Computed values

Crystal & Space group & System & Theory & Remark & Result \\
\hline
the gas-phase dissociative electron attachment e⁻ + BBr3(PMe3) → BBr2(PMe3)⁻ + Br & - & - & PBE0-D3(BJ)//ωB97X-D3(BJ) & not checked against measurements & thermodynamic threshold (T = 0 K) 3.55 eV \\
gas-phase dissociation Ti(NH2)(NMe2)⁻ → Ti(NMe2)⁻ + NH2 & - & - & ωB97M-V//ωB97X-D3(BJ) & not checked against measurements & ΔE$_{diss}$(0 K) 3.68 eV \\
non-crystalline In–Ga–Zn oxide with [In]:[Ga]:[Zn] = 1:3:6 & - & H atom (of a hydroxyl; nearest O at 0.979 and 1.92 Å; its O has Zn at 1.94 Å (which has 4 O), Zn at 2.07 Å (3 O), Ga at 2.34 Å (5 O)) at interstitial H (charge -1; as a hydroxyl; nearest metals Zn at 2.4 Å, Zn at 2.5 Å, Ga at 2.8 Å, Ga at 2.9 Å and Zn at 2.9 Å) & LAK on r2SCAN geometries & such values missed their lab check, which had only other elements; a learned potential made the glass; it may ionize in a larger cell; metals trap two of the electrons, and in HSE06 such forms are almost never as stable as charge +1 & ²H NMR quadrupolar coupling parameter C_Q 0.253 MHz; η$_Q$ 0.05 \\
reaction Ru(CH2CHCHCH2)(PhEt)(g) + 8/7 chd(g) → Ru(s) + PhEt(g) + 38/21 C6H6(g) + 15/7 H2(g) & - & PhEt: ethylbenzene, chd: 1,3-cyclohexadiene & RPBE//rev-vdW-DF2 & this method missed its lab check, putting depositions too far uphill & electronic contribution to the reaction energy -1.77 eV; Δ$_r$G at 200 °C, p$_i$ = 1 bar for every gas -3.91 eV; Δ$_r$G at 300 °C, p$_i$ = 1 bar for every gas -4.27 eV; Δ$_r$G at 400 °C, p$_i$ = 1 bar for every gas -4.64 eV \\
atomic Co adsorbed on Co/Si-terminated CoSi(100) precovered with 15.4 Si per nm² & - & supercell area of 1.17 nm² & RPBE//rev-vdW-DF2 & the same calculation in rev-vdW-DF2 missed its lab check on clean surfaces; the surface itself rearranges; the layer rearranges into a higher form than its reference, and a lower one may exist & E$_{form}$ relative to bulk Co -1.04 eV; E$_{ads}$ − E$_{ads}$(clean surface), positive if weaker -2.00 eV \\
O3 adsorbed on Ge(100)-(2×1), with one Cl on each dimer atom & - & coverage 0.78 per nm², reacted: split into 3 × O (on Ge), 2 O-O bonds opened & rev-vdW-DF2//r2SCAN+rVV10 & not checked against measurements; other products may be lower & reactive adsorption energy E$_{ads}$ vs. gas-phase adsorbate (more negative = stronger binding) -7.98 eV \\
TaC & Fm-3m & random distribution of F on the C sublattice, 6% of C sites, equivalent to 2.9 per 100 total lattice sites & r2SCAN on PBEsol geometries & - & rough proportion of the projected density of states (PDOS) at the Fermi energy due to tantalum 86 %; rough proportion of the projected density of states (PDOS) at the Fermi energy due to carbon 13 %; rough proportion of the projected density of states (PDOS) at the Fermi energy due to fluorine 1 % \\
Cu & Fm-3m & one chlorine atom captured by a single vacancy, equilibrated vacancies, P_HCl = P_H$_2$ = 1 bar, provided no compound phase forms & r²SCAN & not checked against measurements & log10 of the chlorine solubility (atoms per host atom) at 100 °C -39.3; log10 of the chlorine solubility (atoms per host atom) at 400 °C -23.5; log10 of the chlorine solubility (atoms per host atom) at 800 °C -16.0 \\
Si nitride Si-N bond cleavage by F⁻ (Si(OH)$_3$-NH$_2$ cluster, water as solvent) & - & 1 M etchant, 3 more waters treated explicitly, associative channel & ωB97M-V/SMD//B3LYP-D4 & this method missed its lab check & electronic energy of the adduct (third intermediate) referenced to the infinitely separated reactants -60.3 kJ/mol; TS4 electronic energy relative to infinitely separated reactants (Si-N bond scission) -47.6 kJ/mol; electronic energy change from the isolated reactants to the product complex -81.6 kJ/mol \\
La-doped monoclinic ZrO$_2$ (P21/c) with La on 12.5% of cation sites and charge-compensating vacancies on 3.12% of O sites & - & epitaxial constraint: polar phase (111), biaxial strain +2%, orientation of lowest energy for this phase, 1 SQS, Zr$_{28}$La$_4$O$_{62}$ & r2SCAN+rVV10 & - & Born effective charge Z* of La (average) 4.33 e; Born effective charge Z* of Zr (average) 5.26 e; Born effective charge Z* of O (average) -2.66 e \\
sphalerite-type AlN with Mg and Zr occupying 4.17% and 4.17% of the cation sublattice, respectively & - & fully relaxed, single Al$_{44}$Mg$_2$Zr$_2$N$_{48}$ SQS & r²SCAN & not checked against measurements & energy referenced to the wurtzite polymorph 66.6 meV per formula unit \\
beta-Si$_3$N$_4$ & - & substitutional O impurity at the N site, N site surrounded by 3 Si atoms averaging 1.74 Å away, m$_{tot}$(q = -2) = 1 μB, m$_{tot}$(q = -3) = 0 μB, q = -3 not in its ground-state configuration & DD-r2SCAN & it has rearranged away from the named sites; one charge is never the lowest (negative U); such barriers missed their lab check, and real ones can be far lower & classical electron capture barrier at charge -2 from the configuration coordinate diagram 0.00 eV; Marcus-theory energy barrier to electron capture, initial charge -2 0.00 eV \\
interstitial Ag in a-Si:H with 10 at.% H & - & net charge +1, mean of the cells & DD-PBE0 on r2SCAN geometries & not checked against measurements; a learned potential made the glass & barrier for 10 Å migration out of its deepest site 1.14 eV \\
diamond cubic Si & - & substitutional Ru atom, charge state q = 0 & PBEsol & from a small supercell, whose images affect the defect strongly & onsite force constant Φ$_{ii}$ of the ruthenium atom along any direction 17.3 eV/Å² \\
HfSiO4 & I41/amd & vacancy of O next to interstitial H, in its lowest form at each charge & DD-r2SCAN & the supercell may bias an open shell's anisotropy; a doubtful electronic state; not checked against measurements & dE_f/dε_∥ ((001) biaxial strain, tension positive, charge state -2, E$_F$ = E$_{VBM}$) 40 meV/%; lowest slope of formation energy vs. tensile strain among defect orientations, uniaxial stress along [100], charge -2, Fermi level at the valence band maximum -25 meV/%; upper limit over orientations of the formation energy vs. tensile strain slope, uniaxial stress along [100], charge -2, Fermi energy at the valence band edge 62 meV/% \\
one Bi atom on free-standing monolayer 1H-MoS2 with a vacancy of one Mo and three of its S neighbours (cut from the upper face) & - & at the transition state for passing through & r2SCAN+rVV10 & - & sheet deformation energy 2.53 eV \\
an isolated pair of neutral Zn and Tl atoms & - & lowest electronic state found, classical scattering by the repulsive part of the potential, by centre-of-mass energy & scalar-relativistic r2SCAN & not checked against measurements & σ$_m$ at 100 eV 4.80 Å²; σ$_m$ at 300 eV 3.10 Å²; σ$_m$ at 1000 eV 1.74 Å²; σ$_m$ at 3000 eV 0.966 Å² \\
LaSi$_2$ & I4$_1$/amd & 0.2 at% La above stoichiometry & PBEsol + transition-state theory with r2SCAN vibrations & the same calculation in r2SCAN missed its lab check on diffusion in compounds; leaves out a mechanism that could be faster; a lower path may exist & Arrhenius activation energy of the basal-plane mass-transport diffusion coefficient of complete formula units (not a tracer coefficient) at 300 °C 3.16 eV; log10 of the mass-transport (not tracer) diffusion coefficient of whole formula units in cm²/s at 100 °C in the basal plane -49.3; log10 of the mass-transport (not tracer) diffusion coefficient of whole formula units in cm²/s at 300 °C in the basal plane -34.5; log10 of the mass-transport (not tracer) diffusion coefficient of whole formula units in cm²/s at 400 °C in the basal plane -30.4 \\
Ta$_2$AlC & P6$_3$/mmc & vacancy-assisted Ru migration, occupying the Al lattice site, associated with a missing Al atom & PBEsol on r2SCAN geometries & not checked against measurements; the host rearranges differently round the pair and the lone vacancy & solute–vacancy binding enthalpy at 0 K (positive when the pair is bound) -0.03 eV \\
bare Mo(110) & - & reaction [O]* + Mo(CO)6 → [O]Mo(CO)5* + CO at a full inhibitor layer of pivalic acid (bound by tBuCOOH → C5H9O* + O* + ½ H2; 2.6 per nm²), 1.54 nm² cell, gas at 10 Pa & transition-state theory on r2SCAN+rVV10 & not checked against measurements; no saddle was found; the products lie above the transition state; with estimated vibrations & log10 of the forward rate per site in s⁻¹ at 250 °C, ignoring the reverse reaction -7.2 \\
aqueous oxidation of the Si-B bond of Si(OH)3-BH3⁻ (a cluster model of boron-doped silicon) by peracetic acid & - & +3 explicit H2O, 1 M etchant, 1-step oxidation & PBE0-D3(BJ)/SMD//B3LYP-D4 & this method missed its lab check & relative Gibbs energy of the pre-reactive complex (25 °C, separated reactants as zero) 12.9 kJ/mol; ΔG(separated reactants → TS, 25 °C) for concerted formation of Si–O and B–O and cleavage of Si–B and O–O 87.9 kJ/mol; Gibbs energy ΔG of the post-reactive complex relative to the reactants at infinite separation (25 °C) -477.6 kJ/mol \\
reaction IrCp(CO)2* → Ir(cyclo[CCHCHCHCH])(CO)2* + H* on Ir(111) & - & - & optB88-vdW//rev-vdW-DF2 & this method puts whole depositions too far uphill & reaction energy for separately adsorbed reactants and products -0.29 eV \\
YAG (Y3Al5O12) & Ia-3d & interstitial Cu, with the pure elements as reservoirs & r2SCAN with HSE06 band edges & a lower state may be missing; not checked against measurements & ΔH$_f$ (E$_F$ = E$_{VBM}$ + E$_g$/2) 3.88 eV; stable charge state q at midgap E$_F$ 1 e \\
clean W(110) & - & reaction C2H5O* → C2H5* + O* at a full inhibitor layer of ethanol (bound by EtOH → C2H5O* + ½ H2; 6.7 per nm²), surface cell area 1.48 nm² & r2SCAN+rVV10 & - & Bader charge of the reacting W atom at the transition state 0.29 e; Bader charge of the reacting C atom at the transition state 0.01 e; Bader charge of the reacting O atom at the transition state -1.10 e \\